DFT results

* bare Si(001)-2×1, band of the scissor of GeH2 bonded to Ge (mixed with the scissor of GeH2 bonded to Ge and Si; one mode per cell) at the reacting site after the step Ge2H6(g) → Ge2H5* + H* (at neighbouring atoms of two dimers in one row (bare Si and bare Si)), simulation cell of 2.4 nm²: PBEsol (remark: not checked against measurements; the product may have lower forms) integrated IR absorption intensity per cell, polarised along the surface normal 2.5 km/mol